Q: What does DFT-r2SCAN give for Cu2ZnSiS4 (Pmn21)?
A: The C11 is 138 GPa, the C12 is 64.8 GPa, the C13 is 50.1 GPa, the C22 is 135 GPa, the C23 is 51.0 GPa and the C33 is 177 GPa.

Task: estimate the DFT-r2SCAN result for Y₂Ni₂Zn (C2/c).
Answer: C44 25.4 GPa, C55 39.7 GPa, C66 30.4 GPa, C15 -11.3 GPa, C25 8.7 GPa and C35 0.7 GPa

Task: estimate the DFT-r2SCAN result for Hf₃ZrO₈ (P1̄).
Answer: C45 10.6 GPa, C46 -0.7 GPa and C56 0.8 GPa

Task: estimate the r²SCAN+U result for CaLaCrTaO₆ (Pc).
Answer: C44 69.0 GPa, C55 58.2 GPa, C66 86.5 GPa, C15 -17.0 GPa, C25 -10.6 GPa and C35 5.1 GPa

Q: What does DFT-r2SCAN give for Ba₂ZnGe₂OS₆ (P4̄2₁m)?
A: The C11 is 77.5 GPa, the C12 is 35.2 GPa, the C13 is 28.7 GPa, the C33 is 73.2 GPa, the C44 is 19.5 GPa and the C66 is 23.3 GPa.

Task: estimate the DFT-r2SCAN result for Ba₃Al₄O₉ (P1̄).
Answer: C11 129 GPa, C12 55.1 GPa, C13 69.3 GPa, C22 140 GPa, C23 52.5 GPa and C33 140 GPa

Q: What does DFT-r2SCAN give for Fr₃PdH₅ (P4/mbm)?
A: The C11 is 19.7 GPa, the C12 is 9.3 GPa, the C13 is 8.7 GPa, the C33 is 27.4 GPa, the C44 is 2.0 GPa and the C66 is 10.3 GPa.

Task: estimate the DFT-r2SCAN result for Ca₂Ag₄ZnGa₃ (P4̄m2) (remark: elastically unstable).
Answer: C11 63.9 GPa, C12 65.7 GPa, C13 65.6 GPa, C33 90.4 GPa, C44 19.8 GPa and C66 23.0 GPa

Task: estimate the DFT-r2SCAN result for CaYPtSi₃ (Imm2).
Answer: C44 51.0 GPa, C55 51.9 GPa and C66 57.0 GPa

Task: estimate the DFT-r2SCAN result for Na₂ZnSi₂O₆ (Fdd2).
Answer: C11 109 GPa, C12 42.4 GPa, C13 49.2 GPa, C22 111 GPa, C23 46.6 GPa and C33 73.1 GPa

Task: estimate the DFT-r2SCAN result for TaNbMoFe (F4̄3m).
Answer: C11 366 GPa, C12 121 GPa and C44 78.6 GPa

Q: What does DFT-r2SCAN give for Ba₂Zn₅Al₃ (P4̄m2)?
A: The C11 is 97.2 GPa, the C12 is 14.1 GPa, the C13 is 40.7 GPa, the C33 is 70.2 GPa, the C44 is 32.2 GPa and the C66 is 14.2 GPa.

Q: What does DFT-r2SCAN give for Ca4RhAg (C2/c)?
A: The C44 is 12.0 GPa, the C55 is 12.9 GPa, the C66 is 4.9 GPa, the C15 is 6.1 GPa, the C25 is 3.3 GPa and the C35 is -4.1 GPa.

Task: estimate the r²SCAN+rVV10 result for Sr₅LaTe₆ (C2/m).
Answer: C46 13.8 GPa

Q: What does r²SCAN+rVV10 give for GaBi (C2/m)?
A: The C11 is 87.1 GPa, the C12 is 26.7 GPa, the C13 is 44.7 GPa, the C22 is 95.2 GPa, the C23 is 32.3 GPa and the C33 is 92.0 GPa.

Q: What does DFT-r2SCAN give for BiAuOS (C2/m)?
A: The C11 is 114 GPa, the C12 is 14.8 GPa, the C13 is 27.9 GPa, the C22 is 116 GPa, the C23 is 61.3 GPa and the C33 is 107 GPa.

Q: What does r²SCAN+U give for MgV₃O₆ (P1)?
A: The C24 is 42.1 GPa, the C25 is 24.4 GPa, the C26 is -38.4 GPa, the C34 is 37.4 GPa, the C35 is 19.7 GPa and the C36 is -14.5 GPa.

Task: estimate the DFT-r2SCAN result for Sc₈Cu₂Au (C2/m).
Answer: C11 109 GPa, C12 50.1 GPa, C13 43.1 GPa, C22 123 GPa, C23 57.8 GPa and C33 93.8 GPa

Q: What does DFT-r2SCAN give for SrIrCuAl5 (Imm2)?
A: The C11 is 159 GPa, the C12 is 56.7 GPa, the C13 is 32.0 GPa, the C22 is 176 GPa, the C23 is 56.4 GPa and the C33 is 143 GPa.

Task: estimate the DFT-r2SCAN result for MnRhZn₂ (Fm3̄m).
Answer: C11 168 GPa, C12 135 GPa and C44 117 GPa

Task: estimate the r²SCAN+rVV10 result for Ba₆Se₅S (C2/m).
Answer: C11 71.8 GPa, C12 22.3 GPa, C13 30.6 GPa, C22 71.8 GPa, C23 30.6 GPa and C33 63.4 GPa

Task: estimate the DFT-r2SCAN result for Mg₂CoAuN (P4/mmm).
Answer: C11 185 GPa, C12 53.8 GPa, C13 77.3 GPa, C33 321 GPa, C44 63.5 GPa and C66 55.5 GPa

Task: estimate the DFT-r2SCAN result for BaSrGa₃ (Cmcm).
Answer: C11 52.5 GPa, C12 25.3 GPa, C13 15.9 GPa, C22 35.5 GPa, C23 12.1 GPa and C33 80.3 GPa

Task: estimate the DFT-r2SCAN result for MnRu₅Al₆ (Cmmm).
Answer: C11 368 GPa, C12 93.1 GPa, C13 130 GPa, C22 360 GPa, C23 127 GPa and C33 324 GPa

Task: estimate the DFT-r2SCAN result for HfPdCuSi₂ (I4̄m2).
Answer: C11 226 GPa, C12 135 GPa, C13 136 GPa, C33 279 GPa, C44 84.2 GPa and C66 95.7 GPa

Task: estimate the DFT-r2SCAN result for Ca₂MgRuO₆ (C2/m).
Answer: C44 41.0 GPa, C55 78.1 GPa, C66 41.8 GPa, C15 -5.2 GPa, C25 -5.5 GPa and C35 -23.1 GPa

Task: estimate the DFT-r2SCAN result for CrHfN₂ (I4₁/amd).
Answer: C11 460 GPa, C12 131 GPa, C13 102 GPa, C33 548 GPa, C44 149 GPa and C66 129 GPa

Task: estimate the DFT-r2SCAN result for Ti₄Fe₃Ru (P4/mmm).
Answer: C11 430 GPa, C12 100 GPa, C13 102 GPa, C33 427 GPa, C44 90.3 GPa and C66 92.9 GPa

Q: What does DFT-r2SCAN give for Ca8AgIn2 (C2/m)?
A: The C46 is 3.2 GPa.

Q: What does DFT-r2SCAN give for BeCN₂ (I4̄2d)?
A: The C11 is 136 GPa, the C12 is 43.8 GPa, the C13 is 108 GPa, the C33 is 434 GPa, the C44 is 47.4 GPa and the C66 is 53.0 GPa.

Task: estimate the DFT-r2SCAN result for Mg₅Ag₆Zn (Immm).
Answer: C44 55.3 GPa, C55 14.6 GPa and C66 55.3 GPa

Task: estimate the DFT-r2SCAN result for YNi₆Ge₄ (P6̄m2).
Answer: C11 239 GPa, C12 138 GPa, C13 116 GPa, C33 256 GPa and C44 66.3 GPa